Computed values

According to HSE06@PBE, Al₄AsPSb₂ (I4̄2m) has a computed smallest direct gap of 1.264 eV. According to PET-OMAD-S (machine-learned potential), Cs2AgInCl6 double perovskite (Fm-3m) has a G_Hill of 12.16 GPa, a VRH-averaged elastic modulus E of 32.35 GPa, an elastic stiffness constant C11 of 50.03 GPa, an elastic stiffness constant C12 of 22.70 GPa, an elastic stiffness constant C44 of 11.24 GPa and a Poisson's ratio from the Hill-averaged bulk and shear moduli of 0.331. According to LDA, C₄Hf₃Nb (Pm3̄m) (remark: doubtful) has a mixing energy relative to HfC and NbC in the Fm3̄m structure of -8.935 meV/atom. At the HSE06@PBE level, K4BeSb2 (R-3m) shows a computed electronic band gap of 1.68 eV.